- bond-switch-generated a-SiO2 of normal density, one triplet O2 molecule, energetically preferred site in one glass model, centered 3.02 Å from the nearest atom of the unperturbed network, closest approach O–O at 3.02 Å: r²SCAN+rVV10 (remark: not checked against measurements; the glass is a bond-switching model; the search can miss sites where the gas takes an electron or reacts) ΔE_sol (free gas → dissolved state, negative if exothermic) -0.32 eV, solution-energy zero-point correction ΔE_ZPE 0.02 eV
- pristine TiN(100), surface Ti atom (bonded to 5 N, and to I of the adsorbate; 0.1 Å below the adsorbate-free surface's top heavy atom) beside intact adsorbed EtI, θ = 0.86 nm⁻²: r²SCAN ΔSCF on r²SCAN+rVV10 geometries (remark: its lab check passed, but had no case like this; its calibration, in a metal, may not carry over) Ti 2p3/2 binding energy (referenced to the Fermi level, calibrated to one measured line) 454.81 eV
- In-substituted wurtzite AlN (33.3% cation-site substitution), biaxially strained (-1%) (0001) film, single Al32In16N48 SQS, coherent polarization reversal through the layered hexagonal phase: PBEsol (remark: not checked against measurements) polarisation switching barrier 561.0 meV per formula unit, ΔE(reversed − initial), same dopant site occupancy -0.2 meV per formula unit, P_s = ΔP/2 along the c axis 130.1 μC/cm²
- 5L WSe2 (AbA BaB AcA BaB AbA), bottom-up stacking notation, uppercase anions: LDA (remark: not checked against measurements) vacuum-aligned VBM (upper-side vacuum) -5.040 eV, conduction band edge E_c relative to the vacuum level on the upper side -4.082 eV
- an O vacancy near the interface of Al2O3 on Al0.25Ga0.75N(0001), 3.0 Å into the amorphous Al2O3 from interface 1, the Ga face, (0001), of Al0.25Ga0.75N against Al2O3, at a site bonded to 4 Al: HSE06 (remark: one site in one model) total spin magnetization in charge state +2 0.00 Bohr magnetons, minimum Al–Al distance across the vacancy (q = +2) 2.85 Å
- Ga1 N1 in P63mc, ordered alloy with Al substituting for 1 of 6 Ga atoms, WZ structure, P31m Ga5AlN6 cell, charge state q = 0: r²SCAN average lattice constant a (per host unit cell) 3.172 Å, mean cell parameter c, normalised to the host cell 5.160 Å, solute-induced change in volume ΔV per atom of aluminum, referenced to the pure matrix -2.1 Å^3
- tetragonal Ca1 Ge2 Ni2 in I4/mmm: RPBE (remark: not checked against measurements) a-axis ρ₀λ figure of merit in the constant-mean-free-path approximation 9.43 ×10⁻¹⁶ Ω m², ρλ along the c axis at constant λ 11.7 ×10⁻¹⁶ Ω m², directionally averaged resistivity–mean free path product, constant-λ approximation 10.1 ×10⁻¹⁶ Ω m²
- O vacancy binding two H atoms in amorphous In-Ga-Zn-O (In:Ga:Zn = 1:4:1), mean value over the sites: HSE06 + transition-state theory with r²SCAN prefactors (remark: a learned potential made the glass; not checked against measurements) log10 rate constant (s⁻¹) at 100 °C for M–H → M′–H transfer over the lowest barrier, q = 0 0.9, log10 rate constant (s⁻¹) at 250 °C for M–H → M′–H transfer over the lowest barrier, q = 0 4.4, log10 rate constant (s⁻¹) at 400 °C for M–H → M′–H transfer over the lowest barrier, q = 0 6.3
- Cl in place of one Si atom 3.5 Å below the Ni-terminated δ-Ni2Si(100) surface, axes b < a < c: r²SCAN+rVV10 on rescaled rev-vdW-DF2 geometries (remark: the same calculation in rev-vdW-DF2 missed its lab check on pure metals; the clean slab may be magnetic; metastable, as a structure with a displaced host atom lies lower) substitution energy ΔE_sub (Cl source: HCl gas minus 0.5 H2, Si sink: solid Si) 4.29 eV
- hexagonal Hf5 Ir3 in P63/mcm, r2SCAN-relaxed structure: r²SCAN a-axis ρ₀λ figure of merit in the constant-mean-free-path approximation 29.1 ×10⁻¹⁶ Ω m², ρλ along the c axis at constant λ 13.8 ×10⁻¹⁶ Ω m², ρλ product (constant mean free path, from the direction-averaged conductivity) 21.2 ×10⁻¹⁶ Ω m²
- a-InGaZnO (In:Ga:Zn = 1:1:4), O atom (bonded to 1 In, 1 Ga and 1 Zn; 3.02 Å from the defect) at an O vacancy holding one H (charge +1; as H on metal; the missing O was bonded to 2 Ga and 1 Zn; nearest metals Zn at 1.9 Å, Ga at 1.9 Å, Ga at 1.9 Å, Ga at 3.2 Å and Ga at 3.4 Å): LAK on r²SCAN geometries (remark: such values missed their lab check; a learned potential made the glass) ¹⁷O quadrupole coupling C_Q (eQV_zz/h) -4.04 MHz
- neutral F atom interacting with a neutral Zn atom in vacuum, energies in the center-of-mass system, collision at zero impact parameter, lowest state found: scalar-relativistic LDA (remark: not checked against measurements) minimum interatomic separation R_min in a collision at 1000 eV 0.4025 Å, minimum interatomic separation R_min in a collision at 3000 eV 0.2604 Å
- surface reaction SiClI2* → SiClI* + I* on the Si-terminated PtSi(011) surface (axes b < a < c): optB88-vdW//rev-vdW-DF2 (remark: the same calculation in rev-vdW-DF2 missed its lab check; a bond is so stretched that an adsorbate may be little more than its pieces; further bonds break past the saddle) E_a from the adsorbed reactant 0.04 eV
- F/Si(111) at a coverage of one F on every top-layer Si atom, etch step (*Si)SiF3 + HCl(g) → *SiH + SiClF3(g) (HCl breaking the last Si-Si back bond; once the site has reacted with 2 F2), 1.15 nm² surface cell: r²SCAN+rVV10 (remark: an adsorbed atom starts beneath the surface; other bonds change too) barrier ZPE correction (referenced to the adsorbed initial state) -0.05 eV, ZPE correction to the transition-state energy relative to the separated reactants -0.02 eV
- oxygen vacancy near the a-HfO2/a-InGaZn4O7 interface, distance to interface 1 = 6.7 Å, in a-InGaZn4O7, nearest neighbors 2 × Ga, 1 × Zn: r²SCAN (remark: one site in one model; one charge is only metastable; not converged with the cell's size; a lower structure may be missing; the same calculation in HSE06 missed its lab check) defect level (+2/+1) above E_V of a-InGaZn4O7 3.19 eV
- gaseous InCl2(OEt), name: dichloro(ethoxo)indium: CCSD(T)//ωB97X-D3(BJ) (remark: not checked against measurements) vertical ionization potential 10.40 eV, EA_vert 0.77 eV, electron affinity (adiabatic) 2.09 eV, vertical photodetachment energy of the anion 3.26 eV
- the (010) surface of polar orthorhombic (Pca21) Hf0.5Zr0.5O2, polar axis c, with water at a chemical potential of -1.5 eV from a free molecule's energy at 0 K, lowest termination found: r²SCAN+rVV10 (remark: this method missed its lab check) surface energy 1.71 J/m²
- the gas-phase dissociative electron attachment e⁻ + CHFClI → CHFCl⁻ + I: CCSD(T)//ωB97X-D3(BJ) (remark: not checked against measurements) thermodynamic threshold energy at 0 K 0.89 eV
- wurtzite AlN in P63mc, Ge substituting for N, charge +2, spin 3/2, about C3v symmetry, nucleus: Al with 4 N at 1.85 to 1.94 Å and 1 Al at 2.61 Å, 4.63 Å from the atom with the most spin, mean of 3 alike: PBEsol on HSE06 geometries net unpaired spin inside the atomic Voronoi polyhedron 0.011 electrons
- interstitial H near the interface of Si3N4 on Si(001), 1.6 Å into the Si from interface 2, bonded to 2 Si at charge +1, bonded to 1 Si at charge -1, Fermi level at the VBM of Si, against H2 molecules: HSE06 (remark: one site in one model; not checked against measurements) formation energy for a defect charge of +1 -0.07 eV, formation energy for a defect charge of 0 1.17 eV, formation energy for a defect charge of -1 2.13 eV
- cubic Dy2 O3 in Ia-3, Mg substituting for Dy, Wyckoff 8a site, 6-fold coordinated by O, mean neighbour distance 2.28 Å: r²SCAN with HSE06 band edges (remark: a further charge may be stable; this method missed its lab check) q_max (stable charge states) 1 e, lowest thermodynamically stable charge state -1 e
- the sixth transition state in the aqueous cleavage of the Si-N bond of Si(NHSiH3)2(NH2)-NH2 (a cluster model of silicon nitride) by water (helped by H2PO4⁻), 3 further explicit waters, etchant at 1 mol/L, associative path; at this point: Si-N breaks: B3LYP-D4/C-PCM Si–N_LG distance (LG: leaving group) 2.789 Å, magnitude of the imaginary frequency ν‡ 100 1/cm
- a parallel bilayer of CdI2-type PbCl2 on InSe midway between AbbA BcA and AbbA CaB stacking, sites lettered from the bottom, anions in capitals, strained to a common lattice: optB86b-vdW (remark: not checked against measurements) Δφ (electrostatic potential in vacuum, above minus below) 56.4 mV
- SiCl4* on W(110): rev-vdW-DF2 zero-point energy change on adsorption (ΔZPE) 0 eV, net Bader charge of the adsorbate -0.17 e, ΔΦ (after minus before adsorption) at one adsorbate per 1.14 nm² -0.84 eV, upper end of the adsorbate's harmonic vibrational spectrum 572 1/cm
- neutral Nb atom interacting with a neutral Os atom in vacuum, lowest-energy state found, with respect to the isolated atoms: scalar-relativistic LDA (remark: not checked against measurements) energy relative to the separated atoms at R = 0.8 Å 629.4 eV, energy relative to the separated atoms at R = 0.9 Å 370.1 eV, energy relative to the separated atoms at R = 1 Å 218.3 eV
- hydroxylated hexagonal La2O3(0001), with 10.0 OH per nm², reaction O-H* + AlMe2Cl → O-AlMeCl* + CH4 (first ligand exchange), 1.20 nm² cell: r²SCAN+rVV10 zero-point vibrational contribution to the activation energy out of the adsorbed precursor state -0.07 eV, zero-point energy correction to the transition-state energy relative to the separated reactants -0.01 eV, zero-point vibrational contribution to ΔE_ads in the pre-reaction state 0.06 eV, change in zero-point energy from the separated reactants to the separated products 0.06 eV
- tetragonal Hf0.5Zr0.5O2:Y,Ta (P42/nmc, 12.5% Y and 12.5% Ta relative to all cations), σ = 0, single SQS configuration, Hf12Zr12Y4Ta4O64: r²SCAN+rVV10 mean Bader charge on Y atoms 2.27 e, mean Bader charge on Hf atoms 2.74 e, mean Bader charge on Zr atoms 2.70 e, mean Bader charge on Ta atoms 3.00 e, mean Bader charge on O atoms -1.35 e
- O-deficient, Gd-doped monoclinic HfO2 (P21/c), 6.25% of cation sites holding Gd and 1.56% of O sites empty for charge neutrality, in-plane lattice fixed to the polar phase's (111) plane at 0% biaxial strain, most stable orientation of this phase, one Hf30Gd2O63 special quasirandom structure: r²SCAN+rVV10 (remark: not checked against measurements; the monoclinic phase is strongly distorted) mean strain-clamped static permittivity, electronic plus ionic 25.1, ε_zz(0) at fixed strain, z along the film normal, long axis ≈55° and twofold axis ≈55° from z, z within its acute angle 22.6, orientationally averaged ε_∞ 4.52, lowest principal clamped static permittivity ε^S 16.2, middle principal static relative permittivity at fixed strain 22.8, maximum principal value of the clamped static dielectric tensor (constant strain) 36.2
- neutral N atom interacting with a neutral Y atom in vacuum, lowest-energy state found, with respect to the isolated atoms: scalar-relativistic LDA (remark: not checked against measurements) energy relative to the separated atoms at R = 1 Å 35.54 eV, energy relative to the separated atoms at R = 1.1 Å 18.18 eV, energy relative to the separated atoms at R = 1.2 Å 7.949 eV, energy relative to the separated atoms at R = 1.3 Å 1.830 eV, energy relative to the separated atoms at R = 1.4 Å -1.858 eV, energy relative to the separated atoms at R = 1.5 Å -4.031 eV
- the gas-phase reaction Pd(mmp)2 → Pd(mmp) + mmp, mmp: 1-methoxy-2-methyl-2-propoxo: a collision-limit estimate on PBE0-D3(BJ) (remark: not checked against measurements) log₁₀ of the upper-bound high-pressure-limit rate coefficient in s⁻¹ at 200 °C -10.4, log₁₀ of the upper-bound high-pressure-limit rate coefficient in s⁻¹ at 300 °C -4.7, log₁₀ of the upper-bound high-pressure-limit rate coefficient in s⁻¹ at 400 °C -0.7
- TiCl4 adsorption complex on Si0.5Ge0.5(100)-(2x1) at an chlorine coverage of one atom per dimer atom, adsorbed without dissociation, 0.82/nm²: HSE06-D3//r²SCAN+rVV10 (remark: not checked against measurements; one random arrangement of the alloy) adsorption energy, negative when adsorption is favourable -0.41 eV
- gas-phase reaction CH3CH2SH + cyclo[OSiH2OSiH2] → CH3CH2SSiH2OSiH2OH, second reactant: a molecular model of a siloxane ring of two Si; surface modeled: silica: PBE0-D3(BJ)//ωB97X-D3(BJ) (remark: not checked against measurements) enthalpy of activation at 298 K (singlet pathway, from separated reactants) 62.3 kJ mol⁻¹